Computed values

bare W(110) vs. amorphous Si3N4 (4.3 nm⁻² NH2, 4.3 nm⁻² NH), initial uptake of MoCl5 after the inhibitor (dimethylamino)dimethyl(octyl)silane (100 Pa; a layer with a one-molecule gap in each cell wherever it stays), at 10 Pa precursor | transition-state theory on optB88-vdW//r2SCAN+rVV10 (no better than guessing on published processes) (remark: r2SCAN+rVV10 missed its lab check on sticking probabilities; first steps on ideal surfaces, not a film's selectivity; one patch of a glass that a learned potential made; the slab has a lower form; this approach missed its lab check on selectivity; uptake on Si3N4 may be too high; uptake on W(110) may be too high) | log10(R_W(110)/R_Si3N4) for uptake at 250 °C: 0.0